Computed values

crystal	system	theory	remark	reaction energy (to the separated products) [eV]	desorption energy of the gaseous product (from its lowest adsorbed form found) [eV]
Ru(0001) with 6.0×10¹⁴ cm⁻² Cl adsorbed on the terrace	etch step *RuCl2 + *Cl → RuCl3(g) (the Ru is an adatom, and takes Cl from the terrace), 1.01 nm^2 surface supercell	RPBE//r2SCAN+rVV10	not checked against measurements; the open-shell product is less sure	2.14	2.64